Calculated properties

gas-phase TS for protolytic formation of W(CH3)4Cl2 from W(CH3)5Cl and HCl with release of CH4, on the S = 0 spin surface
functional: ωB97X-D3(BJ)
magnitude of the imaginary vibrational frequency: 419 cm-1
sum of Hirshfeld atomic charges Σq over the fragment from reactant 1: -0.04 e

transition state of the gas-phase silylation Mo(CH2CHCH2)Cp(CO)2 + SiH2Cl2 → Mo(SiHCl2)Cp(CO)2 + CH3CHCH2, on the S = 0 spin surface
functional: ωB97X-D3(BJ)
magnitude of the imaginary vibrational frequency: 428 cm-1
additional inter-reactant Mo–H bond distance: 1.70 Å
MBO(Mo–H) for the additional bond between reactants 1 and 2: 0.43
additional inter-reactant C–Si bond distance: 2.60 Å
MBO(C–Si) for the additional bond between reactants 1 and 2: 0.13
sum of Hirshfeld atomic charges Σq over the fragment from reactant 1: 0.18 e

the transition state of the gas-phase protolysis RuF5 + (CH3)3CNH2 → Ru((CH3)3CNH)F4 + HF, quartet path
functional: ωB97X-D3(BJ)
magnitude of the imaginary vibrational frequency: 309 cm-1
additional inter-reactant F–N bond distance: 3.77 Å
MBO(F–N) for the additional bond between reactants 1 and 2: 0.13
sum of Hirshfeld atomic charges Σq over the fragment from reactant 1: -0.18 e
total spin population on the atoms of the first reactant: 2.80

TS‡ of the gas-phase silylation Si2H6 + Hf(N(CH3)2)4 → SiH3N(CH3)2 + Hf(N(CH3)2)3(SiH3), on the S = 0 spin surface
functional: ωB97X-D3(BJ)
magnitude of the imaginary vibrational frequency: 212 cm-1
additional inter-reactant Hf–Si bond distance: 2.85 Å
MBO(Hf–Si) for the additional bond between reactants 1 and 2: 0.28
additional inter-reactant Hf–H bond distance: 2.42 Å
MBO(Hf–H) for the additional bond between reactants 1 and 2: 0.16
sum of Hirshfeld atomic charges Σq over the fragment from reactant 1: 0.14 e

TS of the ligand exchange SnHCl3(g) + SiH4(g) → SnH2Cl2(g) + SiH3Cl(g), on the S = 0 spin surface
functional: ωB97X-D3(BJ)
magnitude of the imaginary vibrational frequency: 328 cm-1
additional inter-reactant Sn–Si bond distance: 3.11 Å
MBO(Sn–Si) for the additional bond between reactants 1 and 2: 0.20
sum of Hirshfeld atomic charges Σq over the fragment from reactant 1: -0.07 e

transition state of the gas-phase ligand exchange NbH3Cp2 + AlCl3 → NbH2Cp2Cl + AlHCl2, on the S = 0 spin surface
functional: ωB97X-D3(BJ)
magnitude of the imaginary vibrational frequency: 233 cm-1
additional inter-reactant Nb–Al bond distance: 3.50 Å
MBO(Nb–Al) for the additional bond between reactants 1 and 2: 0.15
sum of Hirshfeld atomic charges Σq over the fragment from reactant 1: 0.45 e

the transition state of the gas-phase protolysis PtF6 + CH3C(O)OH → Pt(CH3C(O)O)F5 + HF, triplet path
functional: ωB97X-D3(BJ)
magnitude of the imaginary vibrational frequency: 135 cm-1
sum of Hirshfeld atomic charges Σq over the fragment from reactant 1: -0.26 e
total spin population on the atoms of the first reactant: 1.00

TS of the ligand exchange Si(CH3)3(OCH3)(g) + Al(CH3)3(g) → Si(CH3)4(g) + Al(CH3O)(CH3)2(g), on the S = 0 spin surface
functional: ωB97X-D3(BJ)
magnitude of the imaginary vibrational frequency: 225 cm-1
sum of Hirshfeld atomic charges Σq over the fragment from reactant 1: 0.04 e

transition state (TS) of Hf(CH3O)4 + SiH3N(CH3)2 → Hf(N(CH3)2)(CH3O)3 + SiH3OCH3, a gas-phase ligand exchange, on the S = 0 spin surface
functional: ωB97X-D3(BJ)
magnitude of the imaginary vibrational frequency: 45 cm-1
sum of Hirshfeld atomic charges Σq over the fragment from reactant 1: 0.03 e

transition state of the gas-phase protolysis Rh(cod)Cp + PH3 → Rh(PH2)(cod) + CpH, singlet path; cod: 1,5-cyclooctadiene
functional: ωB97X-D3(BJ)
magnitude of the imaginary vibrational frequency: 1154 cm-1
additional inter-reactant C–P bond distance: 3.03 Å
MBO(C–P) for the additional bond between reactants 1 and 2: 0.12
sum of Hirshfeld atomic charges Σq over the fragment from reactant 1: 0.01 e

first-order saddle point along the gas-phase abstraction path from VCl4 + CH3 to VCl3 + CH3Cl, triplet PES
functional: ωB97X-D3(BJ)
magnitude of the imaginary vibrational frequency: 540 cm-1
additional inter-reactant V–C bond distance: 3.83 Å
MBO(V–C) for the additional bond between reactants 1 and 2: 0.15
sum of Hirshfeld atomic charges Σq over the fragment from reactant 1: -0.09 e
total spin population on the atoms of the first reactant: 1.23

gas-phase TS for protolytic formation of Pt(CH3S)F5 from PtF6 and CH3SH with release of HF, on the triplet potential energy surface, elementary step 2 of 2
functional: ωB97X-D3(BJ)
magnitude of the imaginary vibrational frequency: 182 cm-1
additional inter-reactant F–S bond distance: 2.22 Å
MBO(F–S) for the additional bond between reactants 1 and 2: 0.28
additional inter-reactant F–H bond distance: 1.48 Å
MBO(F–H) for the additional bond between reactants 1 and 2: 0.18
sum of Hirshfeld atomic charges Σq over the fragment from reactant 1: -0.67 e

activated complex through which CH4 oxidatively adds to Ru(CH2CHCH2)2 in the gas phase to yield RuH(CH2CHCH2)2(CH3), singlet pathway, elementary step 2 of 2
functional: ωB97X-D3(BJ)
magnitude of the imaginary vibrational frequency: 697 cm-1
sum of Hirshfeld atomic charges Σq over the fragment from reactant 1: 0.10 e

gas-phase TS for protolytic formation of In(NH2)3 from In(CH3)(NH2)2 and NH3 with release of CH4, on the S = 0 spin surface
functional: ωB97X-D3(BJ)
magnitude of the imaginary vibrational frequency: 1609 cm-1
sum of Hirshfeld atomic charges Σq over the fragment from reactant 1: 0.01 e

first transition state in the aqueous cleavage of the Hf-O bond of Hf(OH)3-OAl(OH)2(H2O) (a cluster model of doped or mixed HfO2) by HF2⁻, 3 further explicit waters, etchant at 1 mol/L, a path on which the metal first binds the new group; at this point: Hf-F forms
functional: B3LYP-D4/C-PCM
magnitude of the imaginary vibrational frequency: 95 cm-1
angle of the bond being formed to the leaving-group bond: 87 degrees

gas-phase TS for protolytic formation of SiH3OCH2CH3 from SiH3N(CH3)2 and CH3CH2OH with release of HN(CH3)2, on the S = 0 spin surface
functional: ωB97X-D3(BJ)
magnitude of the imaginary vibrational frequency: 1146 cm-1
sum of Hirshfeld atomic charges Σq over the fragment from reactant 1: 0.07 e

TS of the ligand exchange BCl(CH2CH3)2(g) + Zn(C2H5)2(g) → B(CH2CH3)3(g) + Zn(C2H5)Cl(g), on the S = 0 spin surface
functional: ωB97X-D3(BJ)
magnitude of the imaginary vibrational frequency: 217 cm-1
sum of Hirshfeld atomic charges Σq over the fragment from reactant 1: -0.05 e

second transition state in the aqueous cleavage of the Si-C bond of SiF3-CH3 (a cluster model of a low-k organosilicate) by F⁻, 1 further explicit water, etchant at 1 mol/L, associative path; at this point: Si-O forms
functional: B3LYP-D4/C-PCM
magnitude of the imaginary vibrational frequency: 40 cm-1

gas-phase TS for protolytic formation of CH3Si(CH3)2PH2 from Si(CH3)4 and PH3 with release of CH4, on the S = 0 spin surface
functional: ωB97X-D3(BJ)
magnitude of the imaginary vibrational frequency: 1003 cm-1
additional inter-reactant Si–H bond distance: 1.73 Å
MBO(Si–H) for the additional bond between reactants 1 and 2: 0.25
sum of Hirshfeld atomic charges Σq over the fragment from reactant 1: 0.21 e

gas-phase TS for protolytic formation of SiClF3 from SiClF2CH3 and HF with release of CH4, on the S = 0 spin surface
functional: ωB97X-D3(BJ)
magnitude of the imaginary vibrational frequency: 977 cm-1
additional inter-reactant Si–H bond distance: 1.80 Å
MBO(Si–H) for the additional bond between reactants 1 and 2: 0.15
sum of Hirshfeld atomic charges Σq over the fragment from reactant 1: 0.04 e

the transition state of the gas-phase protolysis Ru(dmpd)2 + CH3OH → Ru(CH3O)(dmpd) + Hdmpd, singlet path; Hdmpd: 2,4-dimethyl-1,3-pentadiene, dmpd: 2,4-dimethylpentadienyl
functional: ωB97X-D3(BJ)
magnitude of the imaginary vibrational frequency: 1199 cm-1
sum of Hirshfeld atomic charges Σq over the fragment from reactant 1: 0.09 e

TS of the ligand exchange BBr3(g) + Al(C2H5)3(g) → BBr2CH2CH3(g) + Al(C2H5)2Br(g), on the S = 0 spin surface
functional: ωB97X-D3(BJ)
magnitude of the imaginary vibrational frequency: 206 cm-1
sum of Hirshfeld atomic charges Σq over the fragment from reactant 1: 0.15 e

gas-phase TS for protolytic formation of Ti(OH)2Cl2 from Ti(OH)Cl3 and H2O with release of HCl, on the S = 0 spin surface
functional: ωB97X-D3(BJ)
magnitude of the imaginary vibrational frequency: 802 cm-1
sum of Hirshfeld atomic charges Σq over the fragment from reactant 1: -0.06 e

activated complex through which H2S oxidatively adds to RhCl(CO) in the gas phase to yield RhH(SH)Cl(CO), on the S = 0 spin surface
functional: ωB97X-D3(BJ)
magnitude of the imaginary vibrational frequency: 516 cm-1
sum of Hirshfeld atomic charges Σq over the fragment from reactant 1: 0.04 e

the transition state of the gas-phase protolysis RuCp2 + CH3C(O)OH → Ru(CH3C(O)O)Cp + CpH, singlet path
functional: ωB97X-D3(BJ)
magnitude of the imaginary vibrational frequency: 361 cm-1
sum of Hirshfeld atomic charges Σq over the fragment from reactant 1: 0.54 e

TS of the ligand exchange SiH(CH2CH3)(CH3)2(g) + Zn(C2H5)2(g) → SiH(CH2CH3)2(CH3)(g) + Zn(C2H5)(CH3)(g), on the S = 0 spin surface
functional: ωB97X-D3(BJ)
magnitude of the imaginary vibrational frequency: 254 cm-1
additional inter-reactant Si–Zn bond distance: 2.43 Å
MBO(Si–Zn) for the additional bond between reactants 1 and 2: 0.26
sum of Hirshfeld atomic charges Σq over the fragment from reactant 1: -0.15 e

the transition state of the gas-phase protolysis NbCl4F + HF → NbCl3F2 + HCl, singlet path
functional: ωB97X-D3(BJ)
magnitude of the imaginary vibrational frequency: 652 cm-1
sum of Hirshfeld atomic charges Σq over the fragment from reactant 1: 0.06 e

transition state of the gas-phase abstraction Cu(hfac)(cod) + H → Cu(cyclo[CH2CH2CHCHCH2CHCHCH])(hfac) + H2, doublet path; cod: 1,5-cyclooctadiene, hfac: hexafluoroacetylacetonate
functional: ωB97X-D3(BJ)
magnitude of the imaginary vibrational frequency: 1434 cm-1
sum of Hirshfeld atomic charges Σq over the fragment from reactant 1: 0.02 e
total spin population on the atoms of the first reactant: 0.49

the first transition state in the aqueous cleavage of the Nb-N bond of NbO(OH)2-NHNbO(OH)2 (a cluster model of the oxidised surface of a nitride of Nb) by H2O2 (keeping its O-O bond), 3 further explicit waters, etchant at 1 mol/L, a path on which the metal first binds the new group; at this point: Nb-O forms
functional: B3LYP-D4/C-PCM
magnitude of the imaginary vibrational frequency: 46 cm-1

transition state of the gas-phase oxidative addition Rh(Me-amd)(CO) + HF → RhH(Me-amd)F(CO), singlet path; Me-amd: N,N'-dimethylacetamidinate
functional: ωB97X-D3(BJ)
magnitude of the imaginary vibrational frequency: 1046 cm-1
sum of Hirshfeld atomic charges Σq over the fragment from reactant 1: 0.24 e

transition state of the gas-phase protolysis WH2Cp2 + CH3CH2OH → WH(CH3CH2O)Cp2 + H2, on the S = 0 spin surface
functional: ωB97X-D3(BJ)
magnitude of the imaginary vibrational frequency: 1368 cm-1
additional inter-reactant W–H bond distance: 2.41 Å
MBO(W–H) for the additional bond between reactants 1 and 2: 0.12
sum of Hirshfeld atomic charges Σq over the fragment from reactant 1: 0.25 e

activated complex through which H2S oxidatively adds to RhH(CO)3 in the gas phase to yield RhH2(SH)(CO)3, on the S = 0 spin surface
functional: ωB97X-D3(BJ)
magnitude of the imaginary vibrational frequency: 749 cm-1
sum of Hirshfeld atomic charges Σq over the fragment from reactant 1: 0.14 e